* (100)-oriented Mn2FeGe surface [Ama2, no. 40], 6.2 Å film: PBEsol (remark: doubtful) density of states N(E) averaged over approximately E_F ± 0.2 eV 1.074 states/eV per atom, spin polarisation of the electronic states near the Fermi level -14.08 %, maximum spin magnetic moment on a single atom 2.310 Bohr magnetons